Simulation summary

Within HSE06 + Boltzmann transport with a constant relaxation time, Lu₂ReC₂ [Pnma] (at the r2SCAN equilibrium geometry, lattice constants ordered b < a < c) (remark: the same calculation in r2SCAN missed its lab check on Hall coefficients for a constant mean free path) is found to have an initial slope dρ_H/dB of the ordinary Hall resistivity for B ∥ a at 295 K (negative if electron-like) of -3.06 ×10⁻¹⁰ m³/C, an ordinary low-field Hall coefficient RH for B ∥ b at 295 K (negative for electrons) of 14.5 ×10⁻¹⁰ m³/C, a normal Hall coefficient at 295 K in a weak magnetic field parallel to c (negative for n-type conduction) of -4.79 ×10⁻¹⁰ m³/C and an ordinary RH at 295 K (low-field limit, directional average, negative if electron-like) of 2.20 ×10⁻¹⁰ m³/C.

Sr2N [R-3m] (r2SCAN structure) was studied in LAK + Boltzmann transport with a constant relaxation time (remark: the same calculation in r2SCAN missed its lab check on Hall coefficients for a constant mean free path; without dispersion, so weakly bound layers or chains may lie too far apart; so anisotropic that a polycrystal's value can lie far from the mean), where its initial slope dρ_H/dB of the ordinary Hall resistivity for B ∥ a at 295 K (negative if electron-like) equals -8.77 ×10⁻¹⁰ m³/C, its normal Hall coefficient at 295 K in a weak magnetic field parallel to c (negative for n-type conduction) equals -5.88 ×10⁻¹⁰ m³/C and its ordinary RH at 295 K (low-field limit, directional average, negative if electron-like) equals -7.81 ×10⁻¹⁰ m³/C.

ZrSn₂ [Fddd] (r2SCAN-optimized geometry with lattice parameters a < b < c) was studied in HSE06 + Boltzmann transport with a constant mean free path (remark: the same calculation in r2SCAN missed its lab check; the mean Hall coefficient's sign depends on the scattering that is assumed), where its initial slope dρ_H/dB of the ordinary Hall resistivity for B ∥ a at 295 K (negative if electron-like) equals 3.00 ×10⁻¹⁰ m³/C, its ordinary low-field Hall coefficient RH for B ∥ b at 295 K (negative for electrons) equals 2.03 ×10⁻¹⁰ m³/C, its normal Hall coefficient at 295 K in a weak magnetic field parallel to c (negative for n-type conduction) equals 0.537 ×10⁻¹⁰ m³/C and its ordinary RH at 295 K (low-field limit, directional average, negative if electron-like) equals 1.85 ×10⁻¹⁰ m³/C.

Chevrel-phase NaMo₆Se₈ (r2SCAN-relaxed structure) was studied in PBEsol + Boltzmann transport with a constant relaxation time (remark: the same calculation in r2SCAN missed its lab check on Hall coefficients for a constant mean free path), where its initial slope dρ_H/dB of the ordinary Hall resistivity for B ∥ a at 295 K (negative if electron-like) equals 2.69 ×10⁻¹⁰ m³/C, its normal Hall coefficient at 295 K in a weak magnetic field parallel to c (negative for n-type conduction) equals -0.257 ×10⁻¹⁰ m³/C and its ordinary RH at 295 K (low-field limit, directional average, negative if electron-like) equals 1.71 ×10⁻¹⁰ m³/C.

Sc₃TlC [Pm-3m] (r2SCAN-relaxed structure) was studied in r²SCAN + Boltzmann transport with a constant mean free path (remark: this method missed its lab check; its Fermi surface is small, so slight doping could change this greatly), where its initial slope dρ_H/dB of the ordinary Hall resistivity at 295 K (negative if electron-like) equals -173 ×10⁻¹⁰ m³/C.

Mg3Pt2Al [Fd-3m] (r2SCAN structure) was studied in r²SCAN + Boltzmann transport with a constant relaxation time (remark: this method missed its lab check on Hall coefficients for a constant mean free path), where its initial slope dρ_H/dB of the ordinary Hall resistivity at 295 K (negative if electron-like) equals -2.05 ×10⁻¹⁰ m³/C.

SrTl [Pm-3m] (r2SCAN-relaxed structure) was studied in r²SCAN + spin-orbit coupling + Boltzmann transport with a constant mean free path (remark: the same calculation in r2SCAN missed its lab check), where its initial slope dρ_H/dB of the ordinary Hall resistivity at 295 K (negative if electron-like) equals 0.146 ×10⁻¹⁰ m³/C.

PdBi [P6₃/mmc] (r2SCAN-relaxed structure) was studied in r²SCAN + spin-orbit coupling + Boltzmann transport with a constant relaxation time (remark: the same calculation in r2SCAN missed its lab check on Hall coefficients for a constant mean free path), where its initial slope dρ_H/dB of the ordinary Hall resistivity for B ∥ a at 295 K (negative if electron-like) equals -1.37 ×10⁻¹⁰ m³/C, its normal Hall coefficient at 295 K in a weak magnetic field parallel to c (negative for n-type conduction) equals -3.26 ×10⁻¹⁰ m³/C and its ordinary RH at 295 K (low-field limit, directional average, negative if electron-like) equals -2.00 ×10⁻¹⁰ m³/C.

Within PBEsol + Boltzmann transport with a constant relaxation time, ThCr2Si2-type BaRh₂As₂ [I4/mmm] (r2SCAN-relaxed structure) (remark: the same calculation in r2SCAN missed its lab check on Hall coefficients for a constant mean free path; the mean Hall coefficient's sign depends on the scattering that is assumed) is found to have an initial slope dρ_H/dB of the ordinary Hall resistivity for B ∥ a at 295 K (negative if electron-like) of 0.015 ×10⁻¹⁰ m³/C, a normal Hall coefficient at 295 K in a weak magnetic field parallel to c (negative for n-type conduction) of 0.507 ×10⁻¹⁰ m³/C and an ordinary RH at 295 K (low-field limit, directional average, negative if electron-like) of 0.179 ×10⁻¹⁰ m³/C.

Within r²SCAN + Boltzmann transport with electron-phonon scattering, FeB-type hafnium monosilicide (b < c < a) (remark: this method missed its lab check on Hall coefficients for a constant mean free path) is found to have an initial slope dρ_H/dB of the ordinary Hall resistivity for B ∥ a at 295 K (negative if electron-like) of -15.7 ×10⁻¹⁰ m³/C, an ordinary low-field Hall coefficient RH for B ∥ b at 295 K (negative for electrons) of -28.2 ×10⁻¹⁰ m³/C, a normal Hall coefficient at 295 K in a weak magnetic field parallel to c (negative for n-type conduction) of -7.16 ×10⁻¹⁰ m³/C, an ordinary RH at 295 K (low-field limit, directional average, negative if electron-like) of -17.0 ×10⁻¹⁰ m³/C and a Hall mobility μH limited by electron-phonon scattering (T = 295 K, from orientationally averaged quantities) of 96 cm²/(V s).

Within PBEsol + Boltzmann transport with a constant mean free path, Cu3Al [Pmmn] (r2SCAN structure, axes a < c < b) (remark: the same calculation in r2SCAN missed its lab check) is found to have an initial slope dρ_H/dB of the ordinary Hall resistivity for B ∥ a at 295 K (negative if electron-like) of 0.576 ×10⁻¹⁰ m³/C, an ordinary low-field Hall coefficient RH for B ∥ b at 295 K (negative for electrons) of 0.453 ×10⁻¹⁰ m³/C, a normal Hall coefficient at 295 K in a weak magnetic field parallel to c (negative for n-type conduction) of 0.416 ×10⁻¹⁰ m³/C and an ordinary RH at 295 K (low-field limit, directional average, negative if electron-like) of 0.482 ×10⁻¹⁰ m³/C.

Within r²SCAN + Boltzmann transport with a constant relaxation time, TiCuGe [Pnma] (r2SCAN structure, axes b < a < c) (remark: this method missed its lab check on Hall coefficients for a constant mean free path) is found to have an initial slope dρ_H/dB of the ordinary Hall resistivity for B ∥ a at 295 K (negative if electron-like) of 0.215 ×10⁻¹⁰ m³/C, an ordinary low-field Hall coefficient RH for B ∥ b at 295 K (negative for electrons) of 5.57 ×10⁻¹⁰ m³/C, a normal Hall coefficient at 295 K in a weak magnetic field parallel to c (negative for n-type conduction) of 4.57 ×10⁻¹⁰ m³/C and an ordinary RH at 295 K (low-field limit, directional average, negative if electron-like) of 3.45 ×10⁻¹⁰ m³/C.

NiSb₃ [Im-3] (r2SCAN-relaxed structure) was studied in HSE06 + Boltzmann transport with a constant mean free path (remark: the same calculation in r2SCAN missed its lab check), where its initial slope dρ_H/dB of the ordinary Hall resistivity at 295 K (negative if electron-like) equals -7.75 ×10⁻¹⁰ m³/C.

Sc₃OsC₄ [Immm] (r2SCAN-optimized geometry with lattice parameters a < b < c) was studied in r²SCAN + Boltzmann transport with a constant mean free path (remark: this method missed its lab check; the mean Hall coefficient's sign depends on the scattering that is assumed; the bands' parts of the mean Hall coefficient nearly cancel, so unequal scattering could change even its sign; so anisotropic that a polycrystal's value can lie far from the mean), where its initial slope dρ_H/dB of the ordinary Hall resistivity for B ∥ a at 295 K (negative if electron-like) equals -1.05 ×10⁻¹⁰ m³/C, its ordinary low-field Hall coefficient RH for B ∥ b at 295 K (negative for electrons) equals 1.95 ×10⁻¹⁰ m³/C, its normal Hall coefficient at 295 K in a weak magnetic field parallel to c (negative for n-type conduction) equals -1.97 ×10⁻¹⁰ m³/C and its ordinary RH at 295 K (low-field limit, directional average, negative if electron-like) equals -0.360 ×10⁻¹⁰ m³/C.

K₂SrIn₇ [Cmcm] (r2SCAN-optimized geometry with lattice parameters a < b < c) was studied in HSE06 + Boltzmann transport with a constant mean free path (remark: the same calculation in r2SCAN missed its lab check), where its initial slope dρ_H/dB of the ordinary Hall resistivity for B ∥ a at 295 K (negative if electron-like) equals -7.35 ×10⁻¹⁰ m³/C, its ordinary low-field Hall coefficient RH for B ∥ b at 295 K (negative for electrons) equals 12.6 ×10⁻¹⁰ m³/C, its normal Hall coefficient at 295 K in a weak magnetic field parallel to c (negative for n-type conduction) equals 13.3 ×10⁻¹⁰ m³/C and its ordinary RH at 295 K (low-field limit, directional average, negative if electron-like) equals 6.20 ×10⁻¹⁰ m³/C.

Within HSE06 + Boltzmann transport with a constant relaxation time, IrPdB [Fdd2] (after r2SCAN structural relaxation, unit cell with c < a < b) (remark: the same calculation in r2SCAN missed its lab check on Hall coefficients for a constant mean free path) is found to have an initial slope dρ_H/dB of the ordinary Hall resistivity for B ∥ a at 295 K (negative if electron-like) of -5.84 ×10⁻¹⁰ m³/C, an ordinary low-field Hall coefficient RH for B ∥ b at 295 K (negative for electrons) of 0.120 ×10⁻¹⁰ m³/C, a normal Hall coefficient at 295 K in a weak magnetic field parallel to c (negative for n-type conduction) of 2.17 ×10⁻¹⁰ m³/C and an ordinary RH at 295 K (low-field limit, directional average, negative if electron-like) of -1.18 ×10⁻¹⁰ m³/C.

zirconium tin carbide MAX phase (r2SCAN-relaxed structure) was studied in HSE06 + Boltzmann transport with a constant relaxation time (remark: the same calculation in r2SCAN missed its lab check on Hall coefficients for a constant mean free path; a component's sign depends on the scattering that is assumed), where its initial slope dρ_H/dB of the ordinary Hall resistivity for B ∥ a at 295 K (negative if electron-like) equals -3.86 ×10⁻¹⁰ m³/C, its normal Hall coefficient at 295 K in a weak magnetic field parallel to c (negative for n-type conduction) equals -0.985 ×10⁻¹⁰ m³/C and its ordinary RH at 295 K (low-field limit, directional average, negative if electron-like) equals -2.90 ×10⁻¹⁰ m³/C.

KIn₄ [I4/mmm] (r2SCAN-relaxed structure) was studied in HSE06 + Boltzmann transport with a constant relaxation time (remark: the same calculation in r2SCAN missed its lab check on Hall coefficients for a constant mean free path; the mean Hall coefficient's sign depends on the scattering that is assumed; so anisotropic that a polycrystal's value can lie far from the mean), where its initial slope dρ_H/dB of the ordinary Hall resistivity for B ∥ a at 295 K (negative if electron-like) equals -2.01 ×10⁻¹⁰ m³/C, its normal Hall coefficient at 295 K in a weak magnetic field parallel to c (negative for n-type conduction) equals 1.88 ×10⁻¹⁰ m³/C and its ordinary RH at 295 K (low-field limit, directional average, negative if electron-like) equals -0.714 ×10⁻¹⁰ m³/C.

full-Heusler ScNi₂In was studied in r²SCAN + Boltzmann transport with electron-phonon scattering (remark: this method missed its lab check on Hall coefficients for a constant mean free path), where its initial slope dρ_H/dB of the ordinary Hall resistivity at 295 K (negative if electron-like) equals 0.878 ×10⁻¹⁰ m³/C and its phonon-limited Hall mobility μH at 295 K equals 6.0 cm²/(V s).

Within RPBE + Boltzmann transport with electron-phonon scattering, AuCu3-type ScGa₃ (remark: the same calculation in r2SCAN missed its lab check on Hall coefficients for a constant mean free path) is found to have an initial slope dρ_H/dB of the ordinary Hall resistivity at 295 K (negative if electron-like) of -2.61 ×10⁻¹⁰ m³/C and a phonon-limited Hall mobility μH at 295 K of 18 cm²/(V s).

Within HSE06 + Boltzmann transport with a constant mean free path, Sr₅Al₉ [R-3m] (r2SCAN-relaxed structure) (remark: the same calculation in r2SCAN missed its lab check; so anisotropic that a polycrystal's value can lie far from the mean) is found to have an initial slope dρ_H/dB of the ordinary Hall resistivity for B ∥ a at 295 K (negative if electron-like) of 7.22 ×10⁻¹⁰ m³/C, a normal Hall coefficient at 295 K in a weak magnetic field parallel to c (negative for n-type conduction) of 4.04 ×10⁻¹⁰ m³/C and an ordinary RH at 295 K (low-field limit, directional average, negative if electron-like) of 6.16 ×10⁻¹⁰ m³/C.

YAgSi [P-62m] (r2SCAN-relaxed structure) was studied in HSE06 + Boltzmann transport with a constant relaxation time (remark: the same calculation in r2SCAN missed its lab check on Hall coefficients for a constant mean free path; so anisotropic that a polycrystal's value can lie far from the mean), where its initial slope dρ_H/dB of the ordinary Hall resistivity for B ∥ a at 295 K (negative if electron-like) equals -70.6 ×10⁻¹⁰ m³/C, its normal Hall coefficient at 295 K in a weak magnetic field parallel to c (negative for n-type conduction) equals 114 ×10⁻¹⁰ m³/C and its ordinary RH at 295 K (low-field limit, directional average, negative if electron-like) equals -8.98 ×10⁻¹⁰ m³/C.

Within PBEsol + Boltzmann transport with a constant relaxation time, silver monoxide (AgO) [P4₂/mmc] (r2SCAN-relaxed structure) (remark: the same calculation in r2SCAN missed its lab check on Hall coefficients for a constant mean free path) is found to have an initial slope dρ_H/dB of the ordinary Hall resistivity for B ∥ a at 295 K (negative if electron-like) of -3.30 ×10⁻¹⁰ m³/C, a normal Hall coefficient at 295 K in a weak magnetic field parallel to c (negative for n-type conduction) of 0.900 ×10⁻¹⁰ m³/C and an ordinary RH at 295 K (low-field limit, directional average, negative if electron-like) of -1.90 ×10⁻¹⁰ m³/C.

Within HSE06 + Boltzmann transport with a constant relaxation time, Ta₅Ni₄P₄ [I4/m] (r2SCAN-relaxed structure) (remark: the same calculation in r2SCAN missed its lab check on Hall coefficients for a constant mean free path) is found to have an initial slope dρ_H/dB of the ordinary Hall resistivity for B ∥ a at 295 K (negative if electron-like) of 3.03 ×10⁻¹⁰ m³/C, a normal Hall coefficient at 295 K in a weak magnetic field parallel to c (negative for n-type conduction) of -1.73 ×10⁻¹⁰ m³/C and an ordinary RH at 295 K (low-field limit, directional average, negative if electron-like) of 1.44 ×10⁻¹⁰ m³/C.